Calculated properties

When CH2NH* → CH2N* + H* on the Ni/Si-terminated NiSi(010) surface (lattice parameters b < a < c) is calculated with harmonic transition-state theory on r²SCAN+rVV10//rev-vdW-DF2 (remark: the same calculation in rev-vdW-DF2 missed its lab check on barriers), the log₁₀ of the forward rate constant kf (s⁻¹) at 200 °C is -4.8, the log₁₀ of the forward rate constant kf (s⁻¹) at 300 °C is -1.7, the log₁₀ of the forward rate constant kf (s⁻¹) at 400 °C is 0.6, the log10 of the site-normalized backward rate constant in s⁻¹ at unit coverages, 300 °C is 1.7 and the log10 of the reaction probability per gas-surface collision at 300 °C is 0.0.
When a-InGaZnO (In:Ga:Zn = 3:1:2) with one O atom replaced by N (at an O site originally bonded to In at 2.07 Å, In at 2.13 Å, In at 2.15 Å) is calculated with HSE06 hybrid DFT (remark: a learned potential made the glass; not checked against measurements, and a related check on crystals missed; a single hole may be bound too weakly; one site in one model; includes a lasting rearrangement of the glass), the effective electron correlation energy (U) is 0.94 eV.
When BF3 on AlN(0001) terminated by a 3:1 mix of NH2 and NH3 on the top Al atoms (coverage 1.00 per nm², intact) is calculated with r²SCAN+rVV10 (remark: not checked against measurements; the slab has an unscreened polarization field), the adsorption energy, defined as E(adsorbate/surface) − E(surface) − E(free adsorbate) is -1.20 eV.
We ran r²SCAN-D4//ωB97X-D3(BJ) on the gas-phase dissociative ionization e⁻ + AsMe3 → AsMe2⁺ + CH3 + 2 e⁻ (remark: not checked against measurements) and found that its 0 K thermochemical threshold energy is 10.47 eV.